tetragonal Ir2ZnAl [P4/mmm, no. 123], neutral iridium vacancy, 32-atom cell; DFT (PBEsol); density of states within about 0.4 eV of the Fermi energy 0.361 states/eV per atom